DFT results

ordered Zr0.5Ti0.5Ge (space group Pmma) was studied in rSCAN, where its average DOS within approximately ±0.4 eV of the Fermi level equals 0.454 states/eV per atom.